DFT-PBE run on Hf4PtS8TeSe, two-dimensional crystal (remark: doubtful: the k-points may have missed a band edge, or a crossing of bands) finished: electron affinity = 4.93 eV
optB86b-vdW run on Sn3PbO4, two-dimensional crystal, +0.8% uniaxial strain in its plane, at right angles to a shortest lattice vector (remark: doubtful) finished: electron affinity = 2.94 eV
DFT-PBEsol run on TiSnS4, sheet, +3% uniaxial strain along a shortest lattice vector, other dimensions held finished: electron affinity = 6.39 eV
DFT-PBE run on WSeTe, two-dimensional crystal (remark: doubtful) finished: electron affinity = 3.20 eV
DFT-PBE run on PbF2, two-dimensional crystal finished: electron affinity = 3.52 eV
DFT-PBEsol run on BiSbSeTe2, two-dimensional crystal (remark: doubtful) finished: electron affinity = 4.53 eV
DFT-PBE run on Nb2MoWS8, sheet, -0.5% biaxial strain in its plane finished: electron affinity = 5.81 eV
DFT-PBEsol run on MnBi2S4, two-dimensional crystal finished: electron affinity = 4.68 eV